Simulation summary

Compound & Case & Method & Result \\
\hline
first intermediate in the aqueous cleavage of the Si-Si bond of Si(OH)3-SiH3 (a cluster model of silicon) by OH⁻ & no further explicit waters, etchant at 1 mol/L, associative path; at this point: adduct & ωB97M-V/SMD//B3LYP-D4 & Wiberg bond order between the central Si and the leaving Si 0.83; partial charge on the central Si from IAO population analysis 1.56 e; IAO partial charge of the leaving silicon atom 0.21 e \\
first transition state in the aqueous oxidation of the Si-Si bond of SiH2(OH)-SiH2OH (a cluster model of silicon) by H2O2 & 3 further explicit waters, etchant at 1 mol/L, multistep oxidation; at this point: Si-O forms and 3 H transfers & ωB97M-V/SMD//B3LYP-D4 & Wiberg bond order between the central Si and the leaving Si 0.91; partial charge on the central Si from IAO population analysis 0.87 e; IAO partial charge of the leaving silicon atom 0.71 e; bond order (Wiberg) of the nascent Si–O bond 0.44 \\
second transition state in the aqueous oxidation of the Si-Si bond of SiH2(OH)-SiH2F (a cluster model of silicon) by peracetic acid & 3 further explicit waters, etchant at 1 mol/L, multistep oxidation; at this point: Si-O forms, Si-Si breaks and O-O breaks & ωB97M-V/SMD//B3LYP-D4 & Wiberg bond order between the central Si and the leaving Si 0.72; partial charge on the central Si from IAO population analysis 0.81 e; IAO partial charge of the leaving silicon atom 0.99 e; bond order (Wiberg) of the nascent Si–O bond 0.18 \\
the intermediate in the aqueous oxidation of the Si-Si bond of Si(OH)F-Si on an edge of a ten-atom cage cut from silicon and capped with H, as on a (100) face (a cluster model of silicon) by peracetic acid & 3 further explicit waters, etchant at 1 mol/L, multistep oxidation; at this point: adduct & ωB97M-V/SMD//B3LYP-D4 & Wiberg bond order between the central Si and the leaving Si 0.86; partial charge on the central Si from IAO population analysis 1.18 e; IAO partial charge of the leaving silicon atom -0.04 e \\